Calculations on Co on B's site in BN in F-43m (neutral, 2 unpaired electrons) with r2SCAN (remark: rough, as its electronic state depends on the k-points; the force constants are rough) yield a harmonic cobalt–nitrogen stretch constant for the 4 closest nitrogen atoms of 20.3 eV/Å².